| crystal | system | method | remark | result |
|---|---|---|---|---|
| gaseous Ru(Me-amd)⁺ | cation of: (N,N'-dimethylacetamidinato)ruthenium | ωB97M-V//ωB97X-D3(BJ) | - | ground-state spin multiplicity 3 |
| bond scission of adsorbed CH3C(CH)O that gives CH3C(C)O* and H* on ruthenium (10-15) | - | RPBE//rev-vdW-DF2 | not checked against measurements | reaction energy (each species adsorbed separately) -0.73 eV |
| aqueous half-reaction [Pt(OH)4(H2O)2] + 2 e⁻ ⇌ [Pt(OH)4]²⁻ + 2 H2O | - | r2SCAN-D4/SMD//B3LYP-D4 with 12 explicit outer waters | the method's mean absolute error on like measurements is 0.30 V | standard reduction potential vs SHE 0.22 V |
| otherwise H-covered Si(110) | band of the Si-H stretch of SiH bonded to three Si (2 modes per cell) at the reacting site after the step SiH3Cl(g) → SiH3* + Cl* (at two bonded surface atoms (bare Si and bare Si)), 1.3 nm² cell | r2SCAN+rVV10 | the product may have lower forms | harmonic wavenumber of the band's lowest mode 2168 cm-1; harmonic wavenumber of the band's highest mode 2176 cm-1 |